Computed values

Task: estimate the LDA result for a 2D slab of Ge1 S1 Se1.
Answer: WF 5.8 eV

Task: estimate the PET-MAD-S 1.6 (machine-learned potential) result for tetragonal SnCd$_{2}$Te$_{3}$ (tin cadmium telluride) (I4/mmm, #139).
Answer: G$_{H}$ 23.86 GPa, E$_{Hill}$ 60.96 GPa, elastic stiffness coefficient c$_{11}$ 75.53 GPa, elastic stiffness coefficient c$_{12}$ 35.76 GPa, elastic stiffness coefficient c$_{13}$ 26.17 GPa and elastic stiffness coefficient c$_{33}$ 83.72 GPa

Q: What does r²SCAN give for tetragonal Lu2 N4 O3 Si3 (P$\bar{4}$2$_{1}$m, #113)?
A: The heat of formation is -2.3 eV per atom.

Task: estimate the PET-OMat-S (machine-learned potential) result for monoclinic Ge1 Ni3 Si3 Ti1 (Pm, #6) (under biaxial strain of +3% in the (001) plane) (remark: doubtful: it relaxed to a cell whose proportions differ from the given one's by over 8%).
Answer: V/N 14 Å³/atom

Task: estimate the PBE result for trigonal intermetallic Au$_{7}$Ag$_{3}$Sn$_{2}$Bi$_{3}$ (P3m1, #156) (under 4.5 GPa pressure).
Answer: average DOS within approximately ±0.4 eV of the Fermi level 0.344 states/eV per atom

Task: estimate the PET-OMat-S (machine-learned potential) result for rhombohedral Ag1 Se1 Sn1 Te1 (R3m, #160).
Answer: V/N 26 Å³/atom

Q: What does PBEsol give for gamma-copper(I) chloride?
A: The G$_{H}$ is 13.30 GPa, the E$_{Hill}$ is 37.31 GPa, the Poisson's ratio (Hill) is 0.403, the polycrystalline longitudinal elastic wave velocity v$_{l}$ is 4.307 km/s and the transverse acoustic velocity v$_{T}$ in polycrystalline form is 1.738 km/s.
As measured, CuCl (F-43m) has a shear modulus of 8.78 GPa (zincblende, Hill average from single-crystal stiffnesses, ultrasonic pulse), a Young's modulus of 24.8 GPa, a Poisson's ratio of 0.396 (zincblende, Hill average from single-crystal stiffnesses, ultrasonic pulse), a longitudinal speed of sound of 3.512 km/s (zincblende, Hill average from single-crystal stiffnesses, ultrasonic pulse) and a transverse speed of sound of 1.456 km/s (zincblende, Hill average from single-crystal stiffnesses, ultrasonic pulse).

Q: What does HSE06@PBE give for a 2D slab of ordered W$_{0.5}$Mo$_{0.5}$O$_{3}$?
A: The calculated minimum direct band gap is 4.058 eV.